tetragonal SnZnO3 in P4/mbm, no. 127; MACE-MPA-0 (machine-learned potential); formation energy per atom -1.36 eV per atom
cubic BiHf in P2_13, no. 198; mBEEF; formation energy per atom -0.24 eV per atom
monoclinic Al15La3Ge5O37 in Cc, no. 9; DFT (LDA) (remark: doubtful: it includes the strain energy of another functional's geometry); formation energy per atom -3.06 eV per atom
PdCrSe4 in P2/m, spins ferromagnetic; rev-vdW-DF2; formation energy per atom -0.35 eV per atom
LiCo2Si in Fm-3m; DFT (LDA); formation energy per atom -0.50 eV per atom
hexagonal Ni2ZrGe in P6_3/mmc, no. 194; r²SCAN+rVV10 (remark: doubtful: it includes the strain energy of another functional's geometry); formation energy per atom -0.65 eV per atom
cubic MnMoVGe in F-43m, no. 216; DFT (LDA) (remark: not the ground state; doubtful); formation energy per atom -0.10 eV per atom
rhombohedral Ti2GaCuS6 in R3, no. 146; vdW-DF-cx (remark: doubtful: it includes the strain energy of another functional's geometry); formation energy per atom -1.11 eV per atom
monoclinic Co2Fe2Cr3 in Cm, no. 8; DFT-PBEsol; formation energy per atom 0.10 eV per atom
tetragonal BiIn2S in P4/mmm, no. 123; DFT-PBEsol; formation energy per atom -0.16 eV per atom
orthorhombic W2ZrC3 in Immm, no. 71; DFT-r2SCAN; formation energy per atom -0.23 eV per atom
cubic Cu3CaO4 in Pm-3n, no. 223; DFT-PBEsol; formation energy per atom -1.30 eV per atom
Ba4Ga3Ge in Pmm2; DFT (LDA) (remark: doubtful: it includes the strain energy of another functional's geometry); formation energy per atom -0.43 eV per atom
cubic PbSn3Te4 in Pm-3m, no. 221; SCAN (remark: doubtful: it includes the strain energy of another functional's geometry); formation energy per atom -0.26 eV per atom
tetragonal Ba4SiGe3N8 in P-4, no. 81; vdW-DF-cx (remark: doubtful: it includes the strain energy of another functional's geometry); formation energy per atom -0.96 eV per atom
Ga2AlN3 in Cm, Cm order with 44% unlike pairs; r²SCAN+rVV10 (remark: doubtful: it includes the strain energy of another functional's geometry); formation energy per atom -1.07 eV per atom
monoclinic Hg4MgSe2Te3 in C2/m, no. 12; DFT-PBEsol; formation energy per atom -0.24 eV per atom
trigonal Ag2AuPd in P-3m1, no. 164; MACE-MPA-0 (machine-learned potential); formation energy per atom 0.23 eV per atom
trigonal In2PAs in P-3m1, no. 164; PBEsol+D3(BJ) (remark: doubtful: it includes the strain energy of another functional's geometry); formation energy per atom 0.02 eV per atom
Cd8S5SeTe2 in P2/m; DFT-r2SCAN; formation energy per atom -0.57 eV per atom
trigonal MoNbSiC3 in P3m1, no. 156, P3m1 ordering, 21% unlike pairs; TM (remark: doubtful: it includes the strain energy of another functional's geometry); formation energy per atom 0.22 eV per atom
triclinic C9H7N3OS in P-1, no. 2; DFT (LDA) (remark: doubtful: it includes the strain energy of another functional's geometry); formation energy per atom -0.18 eV per atom
tetragonal Ir8Ge in I4/mmm, no. 139; OFR2 (remark: doubtful: it includes the strain energy of another functional's geometry); formation energy per atom 0.10 eV per atom
triclinic Bi2In4Se9 in P-1, no. 2; MACE-MPA-0+D3(BJ) (machine-learned potential); formation energy per atom -0.50 eV per atom
Y4PdGa3 in Imm2; DFT (LDA) (remark: doubtful: it includes the strain energy of another functional's geometry); formation energy per atom -0.72 eV per atom
SbTiO3 in R3m; RPA@r²SCAN; formation energy per atom -2.13 eV per atom
BaLuCuCoO5 in P4mm; DFT (LDA) (remark: doubtful); formation energy per atom -2.27 eV per atom
orthorhombic Ag3Ta5 in Cmm2, no. 35; r²SCAN+SOC (remark: doubtful: it includes the strain energy of another functional's geometry); formation energy per atom 0.18 eV per atom
trigonal Ge3S4Te2 in P3m1, no. 156; HSE06+D3(BJ) (remark: doubtful: it includes the strain energy of another functional's geometry); formation energy per atom -0.16 eV per atom
rhombohedral CrMo3N4 in R-3m, no. 166; DFT-r2SCAN (remark: doubtful); formation energy per atom -0.38 eV per atom
monoclinic SbBiTe3 in C2/m, no. 12; PET-MAD-S 1.6 (machine-learned potential) (remark: doubtful: it includes the strain energy of another functional's geometry); formation energy per atom -0.19 eV per atom
monoclinic SnCa2Sr4GeTe8 in C2/m, no. 12; mBEEF (remark: doubtful: it includes the strain energy of another functional's geometry); formation energy per atom -1.41 eV per atom